crystal	space group	theory	remark	formation energy per atom [eV per atom]
Nb1 P1 Zr1	I4/mmm	r²SCAN	-	-1.13
Ag1 Al2 Sc3 Se8	R3m	PET-MAD-S 1.6 (machine-learned potential)	-	-1.39
Al1 Ni1 Ru1 Ti1	P4mm	LDA	doubtful: it includes the strain energy of another functional's geometry	-0.66
Hg4 Mg1 Se3 Te2	R3m	AM05	-	-0.41
Ba2 F8 Si1	C2/m	SCAN+rVV10	-	-3.91
Al3 Ni4 Zn1	P4/mmm	r²SCAN	-	-0.57
Hf1 S1 Se7 Sn3	P3m1	PET-OMat-S+D3(BJ) (machine-learned potential)	-	-0.63
S1 Se1 Te2 Zn4	Cm	r²SCAN	-	-0.69
Cs1 K1 Se1	F-43m	r²SCAN	-	-1.25
Cd3 Se4 Sn1	I-42m	optPBE-vdW	-	-0.49
Ni1 Sb2 Zn1	P-3m1	vdW-DF-C09	-	-0.04
NbZrTa2Si2	Fmm2	r²SCAN	-	-0.65